First-principles data

Calculations on Sc4InAl (space group Amm2) with r2SCAN meta-GGA yield an a-axis length of 6.240 angstrom, a length of lattice vector b of 4.960 angstrom, a lattice parameter c of 8.596 angstrom, a calculated density of 4.015 g/cm³, an average nearest-neighbor distance of 2.923 angstrom and an average distance between Al and its 11 nearest neighbours of 3.117 angstrom. With HSE06 hybrid DFT, we obtain for Sn2BaO3 (space group #15) (remark: doubtful) a conduction-band effective mass of 0.58 m₀. Calculations on a two-dimensional crystal of SnZrHf2S8 (space group #6) (1 ML) with HSE03 yield a calculated E_g of 1.5 eV. Calculations on Al8Pd4FeMn (space group #10) with r2SCAN meta-GGA yield an average distance between Mn and its 14 nearest neighbours of 2.775 angstrom and an average distance between Fe and its 14 nearest neighbours of 2.739 angstrom. Calculations on the (11-20) surface of CuPt2Co (space group #160) (8.0 Å slab) with HSE06 hybrid DFT (remark: doubtful) yield a spin polarization near the Fermi level of -11.59 %. Calculations on a neutral N monovacancy (VN) (next to 6 Ta) in Nb2Ta3C2N3 (space group #156) (supercell of 40 atoms) with r2SCAN meta-GGA yield a near-Fermi-level density of states (DOS, window half-width ≈ 0.4 eV) of 0.421 states/eV per atom. With DFT (PBEsol), we obtain for the (100) surface of Ru2CuAl3 (space group P4/nmm) (8.5 Å film) a surface energy γ of 2.0 J/m². Calculations on the (001) surface of ε1-Cu3Ge (space group Pmmn) (4.5 Å film) with r2SCAN+SOC (remark: doubtful: it includes the strain energy of another functional's geometry) yield a surface energy γ of 1.0 J/m².